Computed values

An O atom (of a hydroxyl; neighbours Zn at 2.04 Å (which has 4 O), Zn at 2.22 Å (5 O), In at 2.52 Å (6 O); H at 0.970 Å; 0.97 Å from the defect) at interstitial H (charge +1; as a hydroxyl; nearest metals Zn at 2.4 Å, Ga at 2.6 Å, Zn at 2.6 Å, Zn at 2.7 Å and In at 2.8 Å) in amorphous In-Ga-Zn oxide (In:Ga:Zn = 5:1:6) (1 eV broadening, energy scale calibrated to ZnO's measured peak) was studied in r2SCAN with a full core hole (remark: such values missed their lab check; a learned potential made the glass), where its onset of the O K-edge absorption (where the cross-section reaches 0.25 Mb) equals 533.24 eV, its centroid of the O K-edge absorption (over 528 to 548 eV) equals 538.64 eV, its peak energy of the O K-edge absorption (1st of 2 peaks) equals 535.5 eV and its peak energy of the O K-edge absorption (2nd of 2 peaks) equals 541.1 eV.
Within r2SCAN with a full core hole, an O atom (neighbours Zn at 1.91 Å (which has 4 O), In at 2.13 Å (6 O), In at 2.21 Å (5 O), In at 2.50 Å (6 O)) in a-In–Ga–Zn–O with cation ratio In:Ga:Zn = 10:1:1 (defect-free, quenched sample 7, 1 eV broadening, energy scale calibrated to ZnO's measured peak) (remark: such values missed their lab check; a learned potential made the glass) is found to have an onset of the O K-edge absorption (where the cross-section reaches 0.25 Mb) of 531.25 eV, a centroid of the O K-edge absorption (over 528 to 548 eV) of 538.26 eV, a peak energy of the O K-edge absorption (1st of 2 peaks) of 533.3 eV and a peak energy of the O K-edge absorption (2nd of 2 peaks) of 538.9 eV.
An O atom (neighbours Ga at 1.82 Å (which has 4 O), Ga at 1.85 Å (4 O), Zn at 2.08 Å (4 O)) in a-Ga-Zn-O (cation ratio Ga:Zn = 5:1) (defect-free, quenched sample 7, 1 eV broadening, energy scale calibrated to ZnO's measured peak) was studied in r2SCAN with a full core hole (remark: such values missed their lab check; a learned potential made the glass), where its onset of the O K-edge absorption (where the cross-section reaches 0.25 Mb) equals 532.75 eV, its centroid of the O K-edge absorption (over 528 to 548 eV) equals 538.39 eV, its peak energy of the O K-edge absorption (1st of 4 peaks) equals 534.7 eV, its peak energy of the O K-edge absorption (2nd of 4 peaks) equals 536.3 eV, its peak energy of the O K-edge absorption (3rd of 4 peaks) equals 539.9 eV and its peak energy of the O K-edge absorption (4th of 4 peaks) equals 544.5 eV.
An O atom (neighbours Zn at 2.01 Å (which has 5 O), In at 2.10 Å (6 O), In at 2.18 Å (6 O), In at 2.23 Å (6 O)) in a-In-Zn-O (cation ratio In:Zn = 2:1) (defect-free, quenched sample 4, 1 eV broadening, energy scale calibrated to ZnO's measured peak) was studied in LAK with a full core hole on r2SCAN geometries (remark: such values missed their lab check; a learned potential made the glass), where its onset of the O K-edge absorption (where the cross-section reaches 0.25 Mb) equals 531.78 eV, its centroid of the O K-edge absorption (over 528 to 548 eV) equals 538.26 eV, its peak energy of the O K-edge absorption (1st of 2 peaks) equals 534.3 eV and its peak energy of the O K-edge absorption (2nd of 2 peaks) equals 537.4 eV.
Within LAK with a full core hole on r2SCAN geometries, an O atom (neighbours Ga at 1.81 Å (which has 4 O), Ga at 1.86 Å (4 O), Ga at 1.93 Å (5 O)) in a-In-Ga-O (cation ratio In:Ga = 1:5) (defect-free, quenched sample 5, 1 eV broadening, energy scale calibrated to ZnO's measured peak) (remark: such values missed their lab check; a learned potential made the glass) is found to have an onset of the O K-edge absorption (where the cross-section reaches 0.25 Mb) of 533.13 eV, a centroid of the O K-edge absorption (over 528 to 548 eV) of 539.14 eV, a peak energy of the O K-edge absorption (1st of 3 peaks) of 535.2 eV, a peak energy of the O K-edge absorption (2nd of 3 peaks) of 537.7 eV and a peak energy of the O K-edge absorption (3rd of 3 peaks) of 544.5 eV.
An O atom (neighbours Ga at 1.77 Å (which has 3 O), Zn at 1.98 Å (4 O), Zn at 2.04 Å (4 O); 3.35 Å from the defect) at an O vacancy (charge +2; the missing O was bonded to 1 Ga and 2 Zn; nearest metals Zn at 1.7 Å, Ga at 2.6 Å, Zn at 3.1 Å, Zn at 3.2 Å and Ga at 3.3 Å) in a-Ga-Zn-O (cation ratio Ga:Zn = 1:2) (1 eV broadening, energy scale calibrated to ZnO's measured peak) was studied in r2SCAN with half a core hole (remark: such values missed their lab check; a learned potential made the glass), where its onset of the O K-edge absorption (where the cross-section reaches 0.25 Mb) equals 531.10 eV, its centroid of the O K-edge absorption (over 528 to 548 eV) equals 538.36 eV, its peak energy of the O K-edge absorption (1st of 4 peaks) equals 533.9 eV, its peak energy of the O K-edge absorption (2nd of 4 peaks) equals 537.3 eV, its peak energy of the O K-edge absorption (3rd of 4 peaks) equals 542.2 eV and its peak energy of the O K-edge absorption (4th of 4 peaks) equals 545.1 eV.
Within r2SCAN with a full core hole, an O atom (neighbours In at 2.10 Å (which has 4 O), In at 2.17 Å (4 O), In at 2.18 Å (6 O), In at 2.25 Å (7 O); 2.7 Å from the defect) at an O vacancy (charge 0; the missing O was bonded to 4 In; nearest metals In at 1.7 Å, In at 2.2 Å, In at 2.4 Å, In at 2.8 Å and In at 3.3 Å) in amorphous In-Ga oxide (In:Ga = 3:1) (1 eV broadening, energy scale calibrated to ZnO's measured peak) (remark: such values missed their lab check; a learned potential made the glass; it may ionize in a larger cell) is found to have an onset of the O K-edge absorption (where the cross-section reaches 0.25 Mb) of 531.17 eV, a centroid of the O K-edge absorption (over 528 to 548 eV) of 538.34 eV, a peak energy of the O K-edge absorption (1st of 3 peaks) of 533.6 eV, a peak energy of the O K-edge absorption (2nd of 3 peaks) of 538.1 eV and a peak energy of the O K-edge absorption (3rd of 3 peaks) of 542.0 eV.
Within r2SCAN with half a core hole, an O atom (neighbours In at 2.04 Å (which has 4 O), In at 2.13 Å (5 O), In at 2.18 Å (6 O)) in a-In–Ga–Zn–O with cation ratio In:Ga:Zn = 2:1:3 (defect-free, quenched sample 3, 1 eV broadening, energy scale calibrated to ZnO's measured peak) (remark: such values missed their lab check; a learned potential made the glass) is found to have an onset of the O K-edge absorption (where the cross-section reaches 0.25 Mb) of 530.71 eV, a centroid of the O K-edge absorption (over 528 to 548 eV) of 538.07 eV, a peak energy of the O K-edge absorption (1st of 3 peaks) of 532.0 eV, a peak energy of the O K-edge absorption (2nd of 3 peaks) of 534.4 eV and a peak energy of the O K-edge absorption (3rd of 3 peaks) of 538.0 eV.
Within r2SCAN with half a core hole, an O atom (neighbours Ga at 1.83 Å (which has 4 O), Zn at 1.97 Å (4 O), In at 2.20 Å (6 O)) in a-In–Ga–Zn–O with cation ratio In:Ga:Zn = 1:3:2 (defect-free, quenched sample 8, 1 eV broadening, energy scale calibrated to ZnO's measured peak) (remark: such values missed their lab check; a learned potential made the glass) is found to have an onset of the O K-edge absorption (where the cross-section reaches 0.25 Mb) of 531.60 eV, a centroid of the O K-edge absorption (over 528 to 548 eV) of 538.71 eV, a peak energy of the O K-edge absorption (1st of 3 peaks) of 533.4 eV, a peak energy of the O K-edge absorption (2nd of 3 peaks) of 537.5 eV and a peak energy of the O K-edge absorption (3rd of 3 peaks) of 542.8 eV.
Within r2SCAN with a full core hole, an O atom (neighbours Zn at 2.01 Å (which has 4 O), Zn at 2.05 Å (4 O), Zn at 2.06 Å (4 O), In at 2.18 Å (5 O)) in a-In-Zn-O (cation ratio In:Zn = 1:3) (defect-free, quenched sample 5, 1 eV broadening, energy scale calibrated to ZnO's measured peak) (remark: such values missed their lab check; a learned potential made the glass) is found to have an onset of the O K-edge absorption (where the cross-section reaches 0.25 Mb) of 531.63 eV, a centroid of the O K-edge absorption (over 528 to 548 eV) of 538.48 eV, a peak energy of the O K-edge absorption (1st of 3 peaks) of 533.8 eV, a peak energy of the O K-edge absorption (2nd of 3 peaks) of 538.9 eV and a peak energy of the O K-edge absorption (3rd of 3 peaks) of 544.0 eV.
Within LAK with a full core hole on r2SCAN geometries, an O atom (neighbours Ga at 1.90 Å (which has 5 O), Zn at 1.92 Å (4 O), In at 2.12 Å (5 O)) in a-InGaZnO4 (low density, 4.75 g/cc) (defect-free, quenched sample 5, 1 eV broadening, energy scale calibrated to ZnO's measured peak) (remark: such values missed their lab check; a learned potential made the glass) is found to have an onset of the O K-edge absorption (where the cross-section reaches 0.25 Mb) of 531.66 eV, a centroid of the O K-edge absorption (over 528 to 548 eV) of 538.47 eV, a peak energy of the O K-edge absorption (1st of 3 peaks) of 533.7 eV, a peak energy of the O K-edge absorption (2nd of 3 peaks) of 536.7 eV and a peak energy of the O K-edge absorption (3rd of 3 peaks) of 543.5 eV.
An O atom (neighbours Ga at 1.85 Å (which has 4 O), Zn at 1.92 Å (4 O), Zn at 2.04 Å (5 O)) in a-Ga-Zn-O (cation ratio Ga:Zn = 1:1) (defect-free, quenched sample 2, 1 eV broadening, energy scale calibrated to ZnO's measured peak) was studied in LAK with a full core hole on r2SCAN geometries (remark: such values missed their lab check; a learned potential made the glass), where its onset of the O K-edge absorption (where the cross-section reaches 0.25 Mb) equals 531.87 eV, its centroid of the O K-edge absorption (over 528 to 548 eV) equals 538.51 eV, its peak energy of the O K-edge absorption (1st of 4 peaks) equals 534.0 eV, its peak energy of the O K-edge absorption (2nd of 4 peaks) equals 538.7 eV, its peak energy of the O K-edge absorption (3rd of 4 peaks) equals 542.4 eV and its peak energy of the O K-edge absorption (4th of 4 peaks) equals 546.1 eV.
An O atom (neighbours Ga at 1.85 Å (which has 4 O), Ga at 1.93 Å (5 O), In at 2.17 Å (6 O)) in a-In–Ga–Zn–O with cation ratio In:Ga:Zn = 3:2:1 (defect-free, quenched sample 7, 1 eV broadening, energy scale calibrated to ZnO's measured peak) was studied in r2SCAN with half a core hole (remark: such values missed their lab check; a learned potential made the glass), where its onset of the O K-edge absorption (where the cross-section reaches 0.25 Mb) equals 532.22 eV, its centroid of the O K-edge absorption (over 528 to 548 eV) equals 539.01 eV, its peak energy of the O K-edge absorption (1st of 3 peaks) equals 534.2 eV, its peak energy of the O K-edge absorption (2nd of 3 peaks) equals 537.1 eV and its peak energy of the O K-edge absorption (3rd of 3 peaks) equals 541.3 eV.
Within r2SCAN with half a core hole, an O atom (of a hydroxyl; neighbours Zn at 2.04 Å (which has 4 O), Zn at 2.06 Å (4 O), In at 2.47 Å (6 O); H at 0.989 Å; 0.99 Å from the defect) at interstitial H (charge +1; as a hydroxyl; nearest metals Zn at 2.4 Å, Zn at 2.4 Å, Zn at 2.5 Å, In at 2.7 Å and Zn at 2.7 Å) in a-In-Zn-O (cation ratio In:Zn = 1:5) (1 eV broadening, energy scale calibrated to ZnO's measured peak) (remark: such values missed their lab check; a learned potential made the glass) is found to have an onset of the O K-edge absorption (where the cross-section reaches 0.25 Mb) of 533.08 eV, a centroid of the O K-edge absorption (over 528 to 548 eV) of 540.08 eV, a peak energy of the O K-edge absorption (1st of 3 peaks) of 535.4 eV, a peak energy of the O K-edge absorption (2nd of 3 peaks) of 540.1 eV and a peak energy of the O K-edge absorption (3rd of 3 peaks) of 546.9 eV.
Within r2SCAN with half a core hole, an O atom (neighbours Ga at 1.82 Å (which has 4 O), Zn at 1.97 Å (4 O), In at 2.05 Å (5 O)) in a-In–Ga–Zn–O with cation ratio In:Ga:Zn = 1:2:1 (defect-free, quenched sample 6, 1 eV broadening, energy scale calibrated to ZnO's measured peak) (remark: such values missed their lab check; a learned potential made the glass) is found to have an onset of the O K-edge absorption (where the cross-section reaches 0.25 Mb) of 531.67 eV, a centroid of the O K-edge absorption (over 528 to 548 eV) of 538.87 eV, a peak energy of the O K-edge absorption (1st of 2 peaks) of 534.8 eV and a peak energy of the O K-edge absorption (2nd of 2 peaks) of 540.3 eV.
The O atom (of those within 4 Å) whose 1s level changes most at an O vacancy (charge 0) in a-Ga-Zn-O (cation ratio Ga:Zn = 1:5) was studied in r2SCAN with half a core hole (remark: such values missed their lab check; a learned potential made the glass; some sites include a lasting rearrangement of the glass), where its onset of the O K-edge absorption (where the cross-section reaches 0.25 Mb, with 1 eV broadening, calibrated to ZnO's measured peak, mean over 28 sites) equals 531.73 eV, its onset of the O K-edge absorption (where the cross-section reaches 0.25 Mb, with 1 eV broadening, calibrated to ZnO's measured peak, lowest of 28 sites) equals 530.86 eV, its onset of the O K-edge absorption (where the cross-section reaches 0.25 Mb, with 1 eV broadening, calibrated to ZnO's measured peak, highest of 28 sites) equals 532.63 eV, its scatter (1σ) of the onset of the O K-edge absorption (over 28 sites) equals 0.45 eV, its onset of the O K-edge absorption (where the cross-section reaches 0.25 Mb, with 1 eV broadening, calibrated to ZnO's measured peak, mean over the 8 sites where it's bonded to 1 Ga and 2 Zn) equals 531.71 eV and its onset of the O K-edge absorption (where the cross-section reaches 0.25 Mb, with 1 eV broadening, calibrated to ZnO's measured peak, mean over the 6 sites where it's bonded to 1 Ga and 3 Zn) equals 532.14 eV.